Calculated properties

Crystal	Case	Theory	Remark	Initial-state Zn 1s core-level binding energy shift relative to the Zn average in the defect-free film [eV]	Initial-state Zn 1s core-level binding energy shift relative to the same atom in the defect-free structure [eV]
amorphous In-Ga-Zn oxide (In:Ga:Zn = 1:3:2)	Zn atom (with a share of the trapped electrons; neighbours O at 1.94 and 1.97 Å; nearest metal Ga at 2.49 Å; 1.16 Å from the defect) at an O vacancy with one H 3.6 Å away (charge -1; as H on metal; the missing O was bonded to 1 Ga and 3 Zn; the metals nearest to the vacant site are Zn at 1.2 Å, Ga at 1.6 Å, Zn at 2.4 Å, Ga at 3.0 Å and Ga at 3.5 Å)	r²SCAN	not checked against measurements; a learned potential made the glass; metals trap two of the electrons, and in HSE06 such forms are almost never as stable as charge +1; without the cell's charged background, about 0.2 eV higher per unit of positive charge; with the core hole its sign may differ	1.09	0.43
a-InGaZnO (In:Ga:Zn = 1:1:4)	Zn atom (bonded to 4 O; to 5 O without the defect; 3.87 Å from the defect) at interstitial H (charge -1; as a hydroxyl; nearest metals Ga at 2.4 Å, Ga at 2.6 Å, Ga at 2.6 Å, Zn at 2.7 Å and Zn at 2.8 Å)	r²SCAN	not checked against measurements; a learned potential made the glass; it may ionize in a larger cell; metals trap two of the electrons, and in HSE06 such forms are almost never as stable as charge +1; includes a lasting rearrangement of the glass; without the cell's charged background, about 0.2 eV higher per unit of positive charge; with the core hole its sign may differ	-0.08	0.01
amorphous In-Zn oxide (In:Zn = 1:5)	Zn atom (neighbours O at 1.87, 1.92, 1.99 and 2.43 Å; nearest metal Zn at 2.60 Å; 2.4 Å from the defect) at interstitial H (charge +1; as a hydroxyl; nearest metals Zn at 2.4 Å, Zn at 2.4 Å, Zn at 2.5 Å, In at 2.7 Å and Zn at 2.7 Å)	r²SCAN	not checked against measurements; a learned potential made the glass; without the cell's charged background, about 0.2 eV higher per unit of positive charge; with the core hole its sign may differ	0.45	0.85
a-InGaZnO (In:Ga:Zn = 1:1:2)	Zn atom (bonded to 4 O; 2.81 Å from the defect) at interstitial H (charge -1; as a hydroxyl; nearest metals Zn at 2.4 Å, Zn at 2.4 Å, Zn at 2.5 Å, Zn at 2.8 Å and In at 2.9 Å)	r²SCAN	not checked against measurements; a learned potential made the glass; it may ionize in a larger cell; metals trap two of the electrons, and in HSE06 such forms are almost never as stable as charge +1; includes a lasting rearrangement of the glass; without the cell's charged background, about 0.2 eV higher per unit of positive charge; with the core hole its sign may differ	-0.09	0.03
a-GaZnO (Ga:Zn = 1:2)	Zn atom (bonded to 4 O; 3.70 Å from the defect) at an O vacancy holding two H (charge +2; as one H on metal and a hydroxyl; the missing O was bonded to 1 Ga and 3 Zn; nearest metals Ga at 1.7 Å, Zn at 2.3 Å, Zn at 2.8 Å, Zn at 3.0 Å and Zn at 3.4 Å)	r²SCAN	not checked against measurements; a learned potential made the glass; without the cell's charged background, about 0.2 eV higher per unit of positive charge; with the core hole its sign may differ	-0.13	-0.03
a-InGaZnO (In:Ga:Zn = 2:1:3)	Zn atom (bonded to 3 O; to 4 O without the defect; 2.77 Å from the defect) at an O vacancy (charge +2; the missing O was bonded to 1 Ga and 2 Zn; nearest metals Zn at 2.0 Å, Ga at 2.4 Å, Zn at 2.7 Å, Zn at 2.8 Å and Ga at 3.3 Å)	r²SCAN	not checked against measurements; a learned potential made the glass; includes a lasting rearrangement of the glass; without the cell's charged background, about 0.2 eV higher per unit of positive charge; with the core hole its sign may differ	0.80	0.58
amorphous In-Ga-Zn oxide (In:Ga:Zn = 3:1:2)	Zn atom (bonded to 6 O; 3.58 Å from the defect) at an O vacancy (charge 0; the missing O was bonded to 1 In and 2 Zn; nearest metals Zn at 1.7 Å, Zn at 1.8 Å, In at 1.8 Å, In at 3.2 Å and Ga at 3.5 Å)	r²SCAN	not checked against measurements; a learned potential made the glass; with the core hole its sign may differ	-0.32	0.01
a-InZnO (In:Zn = 2:1)	Zn atom (bonded to 4 O; 3.70 Å from the defect) at an O vacancy holding one H (charge -1; as H on metal; the missing O was bonded to 4 In; nearest metals In at 1.7 Å, In at 2.4 Å, In at 2.5 Å, In at 2.5 Å and Zn at 2.8 Å)	r²SCAN	not checked against measurements; a learned potential made the glass; it may ionize in a larger cell; metals trap two of the electrons, and in HSE06 such forms are almost never as stable as charge +1; includes a lasting rearrangement of the glass; without the cell's charged background, about 0.2 eV higher per unit of positive charge; with the core hole its sign may differ	-0.43	0.04
a-InZnO (In:Zn = 1:1)	Zn atom (bonded to 4 O; 2.50 Å from the defect) at interstitial H (charge -1; as a hydroxyl; nearest metals Zn at 2.4 Å, Zn at 2.5 Å, Zn at 2.6 Å, Zn at 2.8 Å and In at 3.3 Å)	r²SCAN	not checked against measurements; a learned potential made the glass; it may ionize in a larger cell; metals trap two of the electrons, and in HSE06 such forms are almost never as stable as charge +1; without the cell's charged background, about 0.2 eV higher per unit of positive charge; with the core hole its sign may differ	0.16	0.47
a-InGaZnO (In:Ga:Zn = 5:1:6)	Zn atom (bonded to 4 O; 3.50 Å from the defect) at an O vacancy with one H 2.5 Å away (charge -1; as H on metal; the missing O was bonded to 2 In and 2 Zn; the metals nearest to the vacant site are In at 1.6 Å, In at 1.9 Å, In at 2.5 Å, Zn at 2.5 Å and Zn at 2.8 Å)	r²SCAN	not checked against measurements; a learned potential made the glass; it may ionize in a larger cell; metals trap two of the electrons, and in HSE06 such forms are almost never as stable as charge +1; includes a lasting rearrangement of the glass; without the cell's charged background, about 0.2 eV higher per unit of positive charge; with the core hole its sign may differ	-0.17	0.02
a-GaZnO (Ga:Zn = 1:5)	Zn atom (bonded to 4 O; 2.33 Å from the defect) at interstitial H (charge -1; as a hydroxyl; nearest metals Zn at 2.2 Å, Zn at 2.3 Å, Zn at 2.3 Å, Zn at 2.4 Å and Zn at 2.5 Å)	r²SCAN	not checked against measurements; a learned potential made the glass; it may ionize in a larger cell; metals trap two of the electrons, and in HSE06 such forms are almost never as stable as charge +1; without the cell's charged background, about 0.2 eV higher per unit of positive charge; with the core hole its sign may differ	-0.08	0.38
amorphous Ga-Zn oxide (Ga:Zn = 2:1)	Zn atom (bonded to 4 O; 3.33 Å from the defect) at an O vacancy holding one H (charge +1; as H on metal; the missing O was bonded to 3 Ga; nearest metals Ga at 1.8 Å, Ga at 1.9 Å, Ga at 2.9 Å, Ga at 3.5 Å and Zn at 3.5 Å)	r²SCAN	not checked against measurements; a learned potential made the glass; without the cell's charged background, about 0.2 eV higher per unit of positive charge; with the core hole its sign may differ	0.27	0.10
a-InGaZnO (In:Ga:Zn = 1:3:6)	Zn atom (bonded to 4 O; 3.88 Å from the defect) at interstitial H (charge +1; as a hydroxyl; nearest metals Ga at 2.2 Å, Zn at 2.3 Å, Zn at 2.3 Å, Zn at 2.7 Å and Zn at 2.8 Å)	r²SCAN	not checked against measurements; a learned potential made the glass; includes a lasting rearrangement of the glass; without the cell's charged background, about 0.2 eV higher per unit of positive charge; with the core hole its sign may differ	0.72	0.29
a-InZnO (In:Zn = 1:3)	Zn atom (bonded to 3 O; to 4 O without the defect; 1.68 Å from the defect) at an O vacancy with one H 2.1 Å away (charge -1; as H on metal; the missing O was bonded to 2 In and 2 Zn; the metals nearest to the vacant site are Zn at 1.7 Å, In at 2.0 Å, Zn at 2.3 Å, In at 2.6 Å and Zn at 2.6 Å)	r²SCAN	not checked against measurements; a learned potential made the glass; it may ionize in a larger cell; metals trap two of the electrons, and in HSE06 such forms are almost never as stable as charge +1; without the cell's charged background, about 0.2 eV higher per unit of positive charge; with the core hole its sign may differ	0.76	0.74
InGaZnO₄ quenched into the amorphous state at 3 K ps⁻¹	Zn atom (bonded to 4 O; 2.81 Å from the defect) at an O vacancy (charge +2; the missing O was bonded to 1 Ga and 2 Zn; nearest metals Zn at 2.2 Å, Ga at 2.7 Å, Zn at 2.8 Å, Zn at 3.0 Å and Ga at 3.5 Å)	r²SCAN	not checked against measurements; a learned potential made the glass; includes a lasting rearrangement of the glass; without the cell's charged background, about 0.2 eV higher per unit of positive charge; with the core hole its sign may differ	-0.26	-0.22
a-GaZnO (Ga:Zn = 1:1)	Zn atom (bonded to 4 O; 3.61 Å from the defect) at an O vacancy (charge +2; the missing O was bonded to 1 Ga and 2 Zn; nearest metals Zn at 1.9 Å, Ga at 2.4 Å, Zn at 2.4 Å, Ga at 2.7 Å and Zn at 2.8 Å)	r²SCAN	not checked against measurements; a learned potential made the glass; without the cell's charged background, about 0.2 eV higher per unit of positive charge; with the core hole its sign may differ	0.51	0.34
a-InGaZnO (In:Ga:Zn = 4:2:3)	Zn atom (bonded to 4 O; to 5 O without the defect; 2.33 Å from the defect) at an O vacancy with one H 3.7 Å away (charge -1; as H on metal; the missing O was bonded to 1 In, 1 Ga and 2 Zn; the metals nearest to the vacant site are Zn at 1.6 Å, In at 2.0 Å, In at 2.2 Å, Zn at 2.3 Å and Ga at 3.0 Å)	r²SCAN	not checked against measurements; a learned potential made the glass; it may ionize in a larger cell; metals trap two of the electrons, and in HSE06 such forms are almost never as stable as charge +1; without the cell's charged background, about 0.2 eV higher per unit of positive charge; with the core hole its sign may differ	0.49	0.40
a-InZnO (In:Zn = 1:2)	Zn atom (bonded to 3 O; 3.92 Å from the defect) at an O vacancy (charge 0; the missing O was bonded to 2 In and 2 Zn; nearest metals Zn at 1.5 Å, Zn at 1.6 Å, In at 2.3 Å, In at 2.6 Å and Zn at 2.9 Å)	r²SCAN	not checked against measurements; a learned potential made the glass; with the core hole its sign may differ	0.71	-0.06
a-InGaZnO (In:Ga:Zn = 2:3:1)	Zn atom (with a share of the trapped electrons; neighbours O at 1.96 and 2.02 Å; H at 1.84 Å; nearest metal Ga at 2.46 Å; 1.58 Å from the defect) at an O vacancy holding one H (charge -1; as H on metal; the missing O was bonded to 1 In, 2 Ga and 1 Zn; nearest metals Zn at 1.6 Å, Ga at 2.0 Å, Ga at 2.1 Å, In at 2.5 Å and Ga at 2.9 Å)	r²SCAN	not checked against measurements; a learned potential made the glass; it may ionize in a larger cell; metals trap two of the electrons, and in HSE06 such forms are almost never as stable as charge +1; without the cell's charged background, about 0.2 eV higher per unit of positive charge; with the core hole its sign may differ	0.95	0.56
a-InZnO (In:Zn = 5:1)	Zn atom (neighbours O at 1.96, 1.96, 1.96 and 2.03 Å; nearest metal In at 3.07 Å; 2.4 Å from the defect) at interstitial H (charge +1; as a hydroxyl; nearest metals Zn at 2.4 Å, In at 2.6 Å, In at 2.7 Å, In at 2.8 Å and Zn at 2.8 Å)	r²SCAN	not checked against measurements; a learned potential made the glass; without the cell's charged background, about 0.2 eV higher per unit of positive charge; with the core hole its sign may differ	0.25	0.33
a-InGaZnO (In:Ga:Zn = 2:1:2)	Zn atom (bonded to 3 O; to 4 O without the defect; 1.99 Å from the defect) at an O vacancy (charge 0; the missing O was bonded to 1 In, 1 Ga and 1 Zn; nearest metals Ga at 1.6 Å, In at 1.6 Å, Zn at 2.0 Å, In at 3.3 Å and Zn at 3.4 Å)	r²SCAN	not checked against measurements; a learned potential made the glass; with the core hole its sign may differ	1.00	1.11